Simulation summary

According to PBEsol, Ga₄In₂NP₄As (P1) has an average volume per atom of 20.3 Å³ per atom.
According to PBEsol, PtWGe (P4/nmm) has a c-axis resistivity scaling figure of merit (ρ0λ) of 31.43 10⁻¹⁶ Ω m², a ν (Hill average) of 0.344, a longitudinal wave velocity of the polycrystalline aggregate of 3.913 km s⁻¹, a transverse wave speed cT in a polycrystalline solid of 1.910 km s⁻¹ and a θD^el of 254.0 K.
At the rVV10 level, PbSnSeTe (Pmn2₁) shows a lowest optical-branch frequency at the BZ center (negative for an imaginary mode) of 14.94 cm-1.
At the r2SCAN+SOC level, SrBa₃Na₄As₄ (P4̄3m) shows an orientationally averaged effective hole mass (harmonic average) of 1.217 m_e and a ΔE_mix vs. F4̄3m NaSrAs and F4̄3m NaBaAs of 4.320 meV per atom.
At the r²SCAN level, Li2MoOF5 (Cm) shows a ΔEf of -2.89 eV per atom.
At the PBEsol level, Mg₄KSb₃ (P4/mmm) shows a lowest optical-branch frequency at the BZ center (negative for an imaginary mode) of 47.87 cm-1.
According to PBEsol, PtCuAl (Ama2) has a ΔEf of -0.59 eV per atom.
At the LDA level, BN (P6̄m2) (remark: doubtful: it includes the strain energy of another functional's geometry) shows an energy per atom referenced to the P63/mmc structure of -0.62 meV per atom.
According to PET-OMat-S (machine-learned potential), GaRbBr₃ (C2/m) has a highest Γ-point phonon frequency of the simulation cell of 295.8 cm-1.
According to r2SCAN+D3(BJ)-ATM, Ru4Al3In9 (P1) (+1.2% biaxial strain in the (001) plane) has an average volume per atom of 21.1 Å³ per atom.
According to optB86b-vdW, Hg2Ga2Se3Te (R3m) (remark: doubtful: it includes the strain energy of another functional's geometry) has a ΔEf of -0.13 eV per atom.
At the r²SCAN level, CdLi₂SiS₂Te₂ (Fmm2) (remark: doubtful) shows a total (electronic + ionic) dielectric constant of 9.1.
According to PBEsol, tetragonal TiPbO₃ (P4mm) (+4.5% biaxial strain in the (110) plane, other dimensions held) has a strain energy of 31.16 meV per atom and a direction-averaged in-plane stress σip (positive for tension) of 7.862 GPa.
According to r²SCAN, scheelite-type VYO₄ (+2% uniaxial strain along [001], other dimensions held) has a nearest-neighbor distance averaged over all atoms of 1.830 angstrom, a distance from vanadium to the closest atom in its first coordination shell of 1.725 angstrom and a largest V–ligand distance in the first coordination shell of 1.725 angstrom.
According to BEEF-vdW, CrVSe₄ (P2/m) has a density of states N(E) averaged over approximately EF ± 0.4 eV of 0.646 states/eV per atom, a spin polarization ratio near the Fermi energy of 70.38 % and a maximum local spin moment of 2.628 μ_B.
At the LDA level, BiAlCdS (R3m) shows an average volume per atom of 27.1 Å³ per atom.